Computed values

formula	symmetry	case	functional	net magnetization [Bohr magnetons per atom]	observed
VO₂	P2₁/c	in the ZrO₂ lattice	DFT-PBE	0.3	-
L21 MnCo₂Si	-	under 2.5 GPa pressure	WC	1.2	MnCo2Si (full-Heusler, Fm-3m) at ambient pressure: saturation moment per atom 1.27 μB (bulk)
ZrTiV₂O₈	Cm	-	DFT-PBEsol	0.2	-
LiFeVO₄	Cmcm	-	DFT-r2SCAN	0.0	-